Simulation summary

* Co1 Cr1 V2 (P4/mmm), neutral Vac_Cr, 32-atom supercell: r²SCAN (remark: doubtful) electronic DOS in a window of about ±0.4 eV centered on the Fermi energy 0.795 states/eV per atom, spin polarization near the Fermi level 58.63 %, cell spin magnetic moment 9.227 Bohr magnetons, largest local magnetic moment (spin contribution) 1.355 Bohr magnetons
* Cd4SeS3 (Amm2): GGA-PBEsol mixing energy relative to CdSe and CdS in the P42/mnm structure 4.617 meV/atom
* Au1 Ba2 F2 Te2 (P-4m2), neutral V_F (site 2 of 2), 28-atom supercell: HSE06 electronic DOS in a window of about ±0.4 eV centered on the Fermi energy 0.364 states/eV per atom
* Ag1 Ca2 O6 Ru1 (R3), neutral V_Ag, 40-atom supercell: MS1 calculated maximum gap around the Fermi energy 0.268 eV, calculated energy gap between occupied and unoccupied states 0.268 eV
* La1 Mg1 Pt1 (P31m), neutral V_Mg, 27-atom supercell: r²SCAN electronic DOS in a window of about ±0.4 eV centered on the Fermi energy 0.696 states/eV per atom
* Co3 Ge1 Hf2 (P63/mmc): optPBE-vdW (remark: doubtful: it includes the strain energy of another functional's geometry) E_f -0.50 eV atom⁻¹
* LaCuCdAs2 (P3m1), neutral La vacancy, 45-atom cell: r²SCAN average outward breathing displacement of the defect's nearest neighbours -0.038 Å, largest displacement magnitude among host-lattice atoms 0.087 Å
* Al2 Ga1 Hf3 Ni1 Pd2, film with its surfaces parallel to the (010) planes, approximately 12 Å in thickness, {10-10}-oriented with respect to the parent hexagonal axes: r²SCAN vacuum work function 4.13 eV